At the SCAN+rVV10 level, a neutral Ga vacancy (site 5 of 5) in Ga5Al2P5As2 (Cm) (28-atom cell, from the pure elements) (remark: doubtful: it includes the strain energy of another functional's geometry) shows a formation energy of 4.74 eV.
According to r2SCAN, a phosphorus dopant on a selenium site in MgPb4S4Se (C2/m) (1 in 5) has a lattice constant a of 13.81 Å, a lattice constant b of 4.119 Å, a lattice constant c of 10.28 Å, a mean distance from the doped site to its 6 nearest neighbours of 2.903 Å and a change in volume per atom of -1.046 %.
At the MS1 level, the neutral germanium vacancy (site 4 of 7) in SnSi6Ge7 (Cm) (42-atom cell, from the pure elements) (remark: doubtful: it includes the strain energy of another functional's geometry) shows a formation energy of 2.35 eV.
According to rev-vdW-DF2, ordered NiS0.5Se1.5 (C2/m) has a formation energy of -0.34 eV/atom.
According to LDA, TiNbAu8 (P4/m) (remark: doubtful: it includes the strain energy of another functional's geometry) has a formation energy of -0.19 eV/atom.
According to r2SCAN, a bismuth dopant on a silicon site in Cu2CdSiSe2Te2 (C2) (1 in 5) (remark: doubtful: the moment doesn't fit the electron count, so bands are partly filled on this k-mesh) has a net spin moment of the cell of 0.832 μB and a largest spin moment on one atom of 0.100 μB.
According to PBEsol, a palladium dopant on a nickel site in W2RuNi (P4/mmm) (1 in 8) has a density of states within about 0.4 eV of the Fermi level of 0.601 states/eV per atom.
At the BEEF-vdW level, an arsenic dopant on a selenium site in TaPtSe2Te2 (P-3m1) (1 in 8) shows a substitution energy of 0.39 eV.